First-principles data

r2SCAN gives orthorhombic La₃Rh₂Al₉ intermetallic [Immm] an EFG V_zz (Rh) of -3.37 ×10²¹ V/m² and a Rh-site field-gradient asymmetry parameter of 0.89.

r2SCAN predicts that tetragonal ScZrAl intermetallic [P4/nmm] has an EFG V_zz (Sc) of -1.25 ×10²¹ V/m², a Sc-site field-gradient asymmetry parameter of 0.00, an abs(C_Q) for Sc of 6.67 MHz, a highest NQR transition frequency for Sc of 1.43 MHz, an EFG V_zz (Zr) of 0.53 ×10²¹ V/m² and a Zr-site field-gradient asymmetry parameter of 0.00.

r2SCAN+U predicts that tetragonal AlNiO₆Te [P4₂nm] has an EFG V_zz (Ni) of -13.1 ×10²¹ V/m², a Ni-site field-gradient asymmetry parameter of 0.01, an abs(C_Q) for Ni of 51.3 MHz, a highest NQR transition frequency for Ni of 25.7 MHz, an EFG V_zz (Al) of 1.91 ×10²¹ V/m² and an Al-site field-gradient asymmetry parameter of 0.65.

r2SCAN predicts that monoclinic NaO₅TeV [P2₁/c] has an EFG V_zz (Na) of -0.35 ×10²¹ V/m², a Na-site field-gradient asymmetry parameter of 0.98, an abs(C_Q) for Na of 0.874 MHz, a highest NQR transition frequency for Na of 0.503 MHz, an EFG V_zz (V) of 2.65 ×10²¹ V/m² and a V-site field-gradient asymmetry parameter of 0.84.

r2SCAN gives Sr3Ge2Si2 [C2/m] an EFG V_zz (Ge) of -11.4 ×10²¹ V/m², a Ge-site field-gradient asymmetry parameter of 0.98, an abs(C_Q) for Ge of 54.1 MHz, a highest NQR transition frequency for Ge of 8.27 MHz, an EFG V_zz (Si) of 4.79 ×10²¹ V/m² and a Si-site field-gradient asymmetry parameter of 0.73.

r2SCAN predicts that tetragonal Ta₅NbW₄ intermetallic [P4/mmm] has an EFG V_zz (Nb) of -1.00 ×10²¹ V/m², a Nb-site field-gradient asymmetry parameter of 0.00, an abs(C_Q) for Nb of 7.73 MHz and a highest NQR transition frequency for Nb of 1.29 MHz.

r2SCAN gives orthorhombic V₃AlB₄ (vanadium aluminum boride) [Pmmm] an EFG V_zz (Al) of -0.59 ×10²¹ V/m², an Al-site field-gradient asymmetry parameter of 0.22, an abs(C_Q) for Al of 2.11 MHz and a highest NQR transition frequency for Al of 0.627 MHz.

r2SCAN predicts that trigonal BaAgIrF₆ (barium silver iridium fluoride) [P312] has an EFG V_zz (Ag) of 5.43 ×10²¹ V/m², an Ag-site field-gradient asymmetry parameter of 0.00, an EFG V_zz (Ba) of -0.122 ×10²¹ V/m², a Ba-site field-gradient asymmetry parameter of 0.00, an abs(C_Q) for Ba of 0.695 MHz and a highest NQR transition frequency for Ba of 0.347 MHz.

r2SCAN predicts that Pr3InO [Pm-3m] has an EFG V_zz (In) of 0.00 ×10²¹ V/m² and an EFG V_zz (O) of 0.00 ×10²¹ V/m².

r2SCAN gives RuW2Se4 [P-1] an EFG V_zz (Ru) of -3.41 ×10²¹ V/m², a Ru-site field-gradient asymmetry parameter of 0.79, an abs(C_Q) for Ru of 37.9 MHz and a highest NQR transition frequency for Ru of 10.4 MHz.

r2SCAN+rVV10 predicts that tetragonal LiBaGaSb₂ (lithium barium gallium antimonide) [I-4m2] has an EFG V_zz (Sb) of -28.0 ×10²¹ V/m², a Sb-site field-gradient asymmetry parameter of 0.42, an abs(C_Q) for Sb of 368 MHz and a highest NQR transition frequency for Sb of 107 MHz.

r2SCAN+rVV10 predicts that orthorhombic AgO₃TeTl [Iba2] has an EFG V_zz (Tl) of -11.2 ×10²¹ V/m², a Tl-site field-gradient asymmetry parameter of 0.98, an EFG V_zz (Ag) of -6.25 ×10²¹ V/m², an Ag-site field-gradient asymmetry parameter of 0.98, an EFG V_zz (Te) of -42.8 ×10²¹ V/m² and a Te-site field-gradient asymmetry parameter of 0.07.

r2SCAN predicts that Pt3Ag2Au [P-3m1] has an EFG V_zz (Ag) of -5.47 ×10²¹ V/m² and an Ag-site field-gradient asymmetry parameter of 0.00.

r2SCAN predicts that rhombohedral Ba₂Pd₃Au intermetallic [R-3m] has an EFG V_zz (Ba) of 1.25 ×10²¹ V/m², a Ba-site field-gradient asymmetry parameter of 0.00, an abs(C_Q) for Ba of 7.14 MHz, a highest NQR transition frequency for Ba of 3.57 MHz, an EFG V_zz (Pd) of -12.3 ×10²¹ V/m² and a Pd-site field-gradient asymmetry parameter of 0.14.

r2SCAN gives hexagonal Sc₆ZnSb₂ (scandium zinc antimonide) [P-62m] an EFG V_zz (Zn) of -2.52 ×10²¹ V/m², a Zn-site field-gradient asymmetry parameter of 0.00, an abs(C_Q) for Zn of 7.45 MHz, a highest NQR transition frequency for Zn of 2.23 MHz, an EFG V_zz (Sb) of 1.22 ×10²¹ V/m² and a Sb-site field-gradient asymmetry parameter of 0.00.

r2SCAN predicts that orthorhombic ScZrCo₁₀ intermetallic [Pmmm] has an EFG V_zz (Sc) of 4.55 ×10²¹ V/m², a Sc-site field-gradient asymmetry parameter of 0.13, an abs(C_Q) for Sc of 24.2 MHz, a highest NQR transition frequency for Sc of 5.18 MHz, an EFG V_zz (Zr) of 10.6 ×10²¹ V/m² and a Zr-site field-gradient asymmetry parameter of 0.03.